Computed values

inward oxygen diffusion at Mo3Si(110) (Si-terminated) (O coverage 1.5 × 10¹⁴ cm⁻², on-surface → subsurface (to 2.15 Å depth), lowest-energy site for each) was studied in RPBE + harmonic transition-state theory on rescaled rev-vdW-DF2 geometries and vibrations (remark: not checked against measurements), where its log₁₀(k/s⁻¹) at 200 °C equals -20.1, its log₁₀(k/s⁻¹) at 300 °C equals -14.4 and its log₁₀(k/s⁻¹) at 400 °C equals -10.3.
Within transition-state theory on r2SCAN+rVV10, the reaction Si-C + HF → Si-F + H-C of one molecule with one Si-C bond in bridged organosilica glass (SiCOH) with 25% CH2 and 75% O bridges (simulated as Si32C16O48H32) (one typical bond, r = 1.86 Å, θ(Si–C–X) = 107°/110°/115°, nearest neighbors of attacked Si: 2 O and 2 C, of leaving C: 2 H and 2 Si) (remark: not checked against measurements; the glass is a bond-switching model; may be several orders of magnitude too high; no tunnelling or back reaction) is found to have a log10(k/s⁻¹) at 25 °C, with the molecule already next to the bond of -20.6 and a reaction rate per bond at 25 °C in equilibrium with a gas reservoir at 1 bar (log10 of the value in s⁻¹) of -20.7.
Within transition-state theory on r2SCAN+rVV10, the reaction Si-CH3 + HBr → Si-Br + CH4 of one molecule with one Si-CH3 bond in organosilicate glass (SiCOH) with two methyl groups to three Si (modelled as Si27C18O45H54) (at one 1.85 Å bond picked for a low transition state, with the attacked Si bonded to 3 O and 1 C, and the leaving C to 3 H and 1 Si at angles of 110°, 111° and 112° to the bond) (remark: not checked against measurements; the glass is a bond-switching model; may be several orders of magnitude too high; no tunnelling or back reaction) is found to have a log10(k/s⁻¹) at 25 °C, with the molecule already next to the bond of -14.2 and a reaction rate per bond at 25 °C in equilibrium with a gas reservoir at 1 bar (log10 of the value in s⁻¹) of -16.1.
the gas-phase reaction Al(iPr-amd)(C2H5)2 → Al(CH3CH(CH3)NC(CH2)NCH(CH3)CH3)(C2H5) + C2H6 (iPr-amd: N,N'-diisopropylacetamidinate) was studied in transition-state theory on ωB97M(2)//PBE0-D3(BJ) with Lindemann falloff (remark: the same calculation in ωB97M-V missed its lab check on main-group rates), where its lg(k/s⁻¹) at 300 °C in 100 Pa of N2 equals -11.7.